Crystal  Space group  Case  Theory  Remark  Result
gold (Au)  -  Ag-vacancy complex (Ag_{Au}–V_{Au}), in the lowest form on its migration path  RPBE  a rival form or path lies close; the same calculation in PBEsol missed its lab check  relaxation volume -7.8 Å³
methylated amorphous SiO2 (a model of SiOCH), with 2.8 Si-CH3 and 1.4 OH per nm²  -  dichlorobis(cyclopentadienyl)hafnium adsorbed, 1.45 nm² cell  transition-state theory on HSE06-D3(BJ)//r2SCAN+rVV10  not checked against measurements; one patch of a glass that a learned potential made; the slab may have a lower form  Arrhenius activation energy of molecular desorption (250 °C) 0.94 eV; log10 of the rate constant of molecular desorption in s⁻¹ (150 °C) 7.1; log10 of the rate constant of molecular desorption in s⁻¹ (250 °C) 9.3; log10 of the rate constant of molecular desorption in s⁻¹ (350 °C) 10.7; log10 of the rate constant of molecular desorption in s⁻¹ (450 °C) 11.7
orthorhombic hafnium zirconate (HfZrO4)  #65  W substituting for Zr (W_{Zr})  DFT (r2SCAN)  this charge state isn't settled  distance from the W atom to its nearest neighbour, O (charge -2) 2.07 Å; displacement of the W atom from the lattice site (charge -2) 0.18 Å
AlHCl/γ-TiAl(110) (Al-terminated)  -  -  RPBE//rev-vdW-DF2  the same calculation in rev-vdW-DF2 missed its lab check; some starts fell apart, so it may be short-lived  formation energy (against Al(s) and HCl(g)) -1.67 eV
gas-phase dissociation SiMe2Cl2 → SiMe2Cl + Cl  -  -  ωB97M-V//ωB97X-D3(BJ)  not checked against measurements  bond dissociation energy at 0 K 5.03 eV
AlH3Cl_ads → AlH2Cl_ads + H_ads on aluminum-terminated Al3Ti(110)  -  -  RPBE//rev-vdW-DF2  this method puts whole depositions too far uphill  reaction energy (each species adsorbed separately) -0.12 eV
single Ni atom on free-standing 1L 1H-MoS2 with one S vacancy in the upper face at ε = +4% (biaxial tension)  -  -  r2SCAN+rVV10  not checked against measurements; assumes that the spin changes freely  barrier to pass through the sheet from where it lands (from above) 2.13 eV; barrier to pass through the sheet from where it lands (from below) 1.16 eV
AlH(CH3)2 adsorbed on Al-terminated RuAl(100)  -  -  RPBE//rev-vdW-DF2  the same calculation in rev-vdW-DF2 missed its lab check  adsorption energy (negative if bound) -1.28 eV; formation energy (against Al(s), CH4(g) and H2(g)) 0.54 eV
gaseous GeMe3(NC4H8)  -  name: trimethyl(pyrrolidino)germane  ωB97M-V//ωB97X-D3(BJ)  -  N 2p share of the orbital emptied by vertical ionization 69 %; H 1s share of the orbital emptied by vertical ionization 15 %; C 2p share of the orbital emptied by vertical ionization 10 %; root-mean-square radius of the orbital emptied by vertical ionization 1.6 Å
cleavage of the Ge–H bond in the SiGe cluster model GeH(SiH3)(OH)–H by HF in aqueous solution  -  3 further explicit waters, etchant at 1 mol/L, an alternative to the lowest path found, direct path with no adduct  r2SCAN-D4/SMD//B3LYP-D4  this method missed its lab check; ωB97M-V's barriers for Ge and SiGe are far above those from measured etch rates  Gibbs energy barrier at 25 °C (largest rise from the reactants or any minimum reached first) 104.6 kJ/mol
rearrangement of Hf(NH)Br2* into Hf(HBr)NBr* on the Hf/N termination of HfN(100)  -  -  harmonic transition-state theory on rev-vdW-DF2  this method missed its lab check on barriers; the program warned about an electronic state; probably too high; only an estimate, as no saddle converged  log10 of the forward rate constant in s⁻¹ (200 °C) -19.4; log10 of the forward rate constant in s⁻¹ (300 °C) -13.5; log10 of the forward rate constant in s⁻¹ (400 °C) -9.4; log10 of the backward rate constant in s⁻¹ (300 °C) 10.8
aqueous reaction of OH⁻ and N(CH3)4⁺ with Si(NH2)3-NH2 (a model cluster for Si3N4) that breaks the Si–N bond  -  3 further explicit waters, etchant at 1 mol/L, its parts already together, associative path  ωB97M-V/SMD//B3LYP-D4  this method missed its lab check; ωB97M-V's Si-N barriers are far below those from measured etch rates  Gibbs energy barrier at 25 °C (largest rise from the reactants or any minimum reached first) 65.9 kJ/mol; log10 of the Eyring rate per bond in s⁻¹ (25 °C, 1 mol/L of preassociated etchant) 1.3